Calculated properties

* Cl* on Al-terminated θ-CuAl2(001) with 5.5 Cu* per nm², 1.46 nm² cell: rev-vdW-DF2 (remark: the layer has a lower arrangement that the search missed) nearest surface Al distance from adsorbate Cl 2.15 Å